Computed values

oxygen vacancy with 2 incorporated hydrogen atoms near the interface of amorphous HfO2 on amorphous SiO2, depth in a-SiO2 = 1.5 Å, relative to interface 1 / HSE06 (remark: one site in one model; the passivant doesn't stay bonded at the defect; includes a wider rearrangement of the stack; an unsure charge correction; its depth differs with its charge; not checked against measurements) / binding energy (positive if bound) relative to 2 separate atoms of interstitial H 4.0 Å into the amorphous SiO2, Fermi level at the VBM of amorphous HfO2: 1.19 eV